{"compound": "LiCNS", "space_group": "Pnma", "system": "(010) surface, 7.3 Å film", "method": "vdW-DF3-opt2", "remark": "doubtful: it includes the strain energy of another functional's geometry", "surface energy σ [J m⁻²]": 0.24}
{"compound": "BaCuAs", "space_group": "P213", "system": "(001) surface, 9.9 Å film", "method": "AM05", "remark": "doubtful: it includes the strain energy of another functional's geometry", "surface energy σ [J m⁻²]": 0.74}
{"compound": "Y3IrAu2In3", "space_group": "P-62m", "system": "(10-10) surface, 13.2 Å film", "method": "GGA-PBEsol", "surface energy σ [J m⁻²]": 1.40}
{"compound": "Ta2VC2 (tantalum vanadium carbide)", "space_group": "R-3m, No. 166", "system": "(11-20) face, 4.6 Å film", "method": "HSE", "remark": "doubtful: it includes the strain energy of another functional's geometry", "surface energy σ [J m⁻²]": 3.61}
{"compound": "(11-20) intermetallic W2Al surface", "space_group": "P-3m1, No. 164", "system": "11.1 Å film", "method": "SevenNet-l3i5 (machine-learned potential)", "surface energy σ [J m⁻²]": 2.57}
{"compound": "(101) intermetallic Ti3Mo2Zn surface", "space_group": "P4/mmm, No. 123", "system": "9.0 Å film", "method": "GGA-PBEsol", "surface energy σ [J m⁻²]": 2.47}
{"compound": "(100) intermetallic MgAgCu2 surface", "space_group": "I4/mmm, No. 139", "system": "5.8 Å film", "method": "SCAN+rVV10", "remark": "doubtful: it includes the strain energy of another functional's geometry", "surface energy σ [J m⁻²]": 1.34}
{"compound": "(110) intermetallic Mg3Sc4Al surface", "space_group": "P4/mmm, No. 123", "system": "7.4 Å film", "method": "GGA-PBEsol", "surface energy σ [J m⁻²]": 1.25}
{"compound": "(110) intermetallic InBi surface", "space_group": "I4/m, No. 87", "system": "8.5 Å film", "method": "r²SCAN", "surface energy σ [J m⁻²]": 0.38}
{"compound": "(110) intermetallic Ti2MoCu surface", "space_group": "Fm-3m, No. 225", "system": "8.7 Å film", "method": "HSE", "remark": "doubtful: it includes the strain energy of another functional's geometry", "surface energy σ [J m⁻²]": 2.24}
{"compound": "BaPdZnSb2 (barium palladium zinc antimonide)", "space_group": "P4/nmm, No. 129", "system": "(110) face, 4.8 Å film", "method": "HSE", "remark": "doubtful: it includes the strain energy of another functional's geometry", "surface energy σ [J m⁻²]": 0.63}
{"compound": "Ta3Mo5", "space_group": "I4mm", "system": "(100) surface, 4.5 Å film", "method": "PET-OMAD-S (machine-learned potential)", "surface energy σ [J m⁻²]": 2.85}
{"compound": "Ti3ZnAl", "space_group": "Cmcm", "system": "(010) surface, 10.3 Å film", "method": "LDA", "remark": "doubtful: it includes the strain energy of another functional's geometry", "surface energy σ [J m⁻²]": 2.58}
{"compound": "Hf4TaN4 (hafnium tantalum nitride)", "space_group": "I4/m, No. 87", "system": "(100) face, 14.0 Å film", "method": "GGA-PBEsol", "surface energy σ [J m⁻²]": 2.42}
{"compound": "Ba2Pd6CuP (barium palladium copper phosphide)", "space_group": "R-3m, No. 166", "system": "(11-20) face, 13.6 Å film", "method": "r²SCAN", "surface energy σ [J m⁻²]": 1.03}
{"compound": "(110) intermetallic PtAu3 surface", "space_group": "P4/mmm, No. 123", "system": "8.1 Å film", "method": "r2SCAN+rVV10", "remark": "doubtful: it includes the strain energy of another functional's geometry", "surface energy σ [J m⁻²]": 1.58}
{"compound": "YBiO4 (yttrium bismuth oxide)", "space_group": "C2/c, No. 15", "system": "(010) face, 5.5 Å film", "method": "HSE", "surface energy σ [J m⁻²]": 1.18}
{"compound": "(11-20) SnGe4Se2Te3 surface", "space_group": "R3m, No. 160", "system": "6.2 Å film", "method": "GGA-PBEsol", "remark": "doubtful: the cell's symmetry or starting geometry may have kept it from a lower structure", "surface energy σ [J m⁻²]": 0.41}
{"compound": "(110) intermetallic Sc5Co4Cu surface", "space_group": "P4/mmm, No. 123", "system": "4.3 Å film", "method": "r2SCAN+rVV10", "surface energy σ [J m⁻²]": 1.81}
{"compound": "La2NiPtO6 (lanthanum nickel platinum oxide)", "space_group": "P21/c, No. 14", "system": "(010) face, 8.5 Å film", "method": "r²SCAN", "surface energy σ [J m⁻²]": 1.54}
{"compound": "(11-20) intermetallic NiCu3Al6 surface", "space_group": "P3m1, No. 156", "system": "6.1 Å film", "method": "GGA-PBEsol", "surface energy σ [J m⁻²]": 1.34}
{"compound": "La2Sb (lanthanum antimonide)", "space_group": "P4/nmm, No. 129", "system": "(101) face, 16.4 Å film", "method": "HSE03", "remark": "doubtful: it includes the strain energy of another functional's geometry", "surface energy σ [J m⁻²]": 0.95}
{"compound": "(110) elpasolite Rb2NaCrF6 surface", "system": "11.9 Å film", "method": "r2SCAN+rVV10", "surface energy σ [J m⁻²]": 0.65}
{"compound": "(110) intermetallic RuPtNi2 surface", "space_group": "P4/mmm, No. 123", "system": "11.2 Å film", "method": "GGA-PBEsol", "surface energy σ [J m⁻²]": 2.71}